First-principles data

| Crystal | Space group | Theory | Lattice parameter a [Å] | Lattice parameter b [Å] | Lattice parameter c [Å] | Density [g/cm3] | Nearest-neighbor distance averaged over all atoms [Å] | β angle of the conventional unit cell [degrees] |
|---|---|---|---|---|---|---|---|---|
| Sc$_5$Al$_2$N$_7$ | C2/m | DFT (PBEsol) | 10.21 | 3.079 | 9.329 | 4.296 | 2.144 | 96.38 |